First-principles data

SrAg4Zn [P3m1, #156], point defect Y_Sr, 1/9 substitution by DFT (PBEsol) → substitution energy 0.21 eV
FeCo4Ni3 [R3m, #160], (11-20) surface, film thickness 4.9 Å by DFT (r2SCAN) → magnetic moment 1.65 μB per atom
NaBH3 [P-1, #2], (100) surface, film thickness 14.3 Å by DFT (r2SCAN) (remark: doubtful: a missing or small moment may come from starting with too little spin, or none) → surface energy 1.23 J/m²
GaAl3As4 [R3m, #160], point defect Va_Al[0] (site 3 of 6), 48-atom cell, chemical potentials of the pure elements by DFT (r2SCAN) → formation energy 4.64 eV
Cu3AsSe4 [P-43m, #215], point defect Sb_As, 1/8 substitution by DFT (LDA) (remark: doubtful: it includes the strain energy of another functional's geometry) → substitution energy -0.16 eV
LuScCu2O2SeS [Imm2, #44] by optB88-vdW (remark: doubtful: it includes the strain energy of another functional's geometry) → formation energy -2.14 eV per atom
LiBaP [P-6m2] by HISS → calculated widest gap near the Fermi level 1.594 eV, calculated gap between filled and empty levels 1.594 eV
SrLa2InN [P4/mmm], neutral Sr vacancy, 30-atom cell by optB88-vdW → density of states within about 0.4 eV of the Fermi level 0.636 states/eV per atom
SrTl, thin film exposing the (110) face, roughly 8 Å in thickness, outermost Sr sites occupied by Ba by hybrid DFT (HSE06) (remark: doubtful) → density of states within about 0.2 eV of the Fermi level 0.418 states/eV per atom
Y5HfN6 [C2/m, #12], (010) surface, film thickness 10.1 Å by optB88-vdW → work function 2.69 eV
Fe2P2O7 [P21/c, #14], (010) surface, film thickness 9.8 Å by DFT (PBEsol) → surface energy 0.56 J/m²
Hf2TiCrN4 [I-4m2, #119], (100) surface, film thickness 10.9 Å by hybrid DFT (HSE06) (remark: doubtful) → magnetic moment 0.36 μB per atom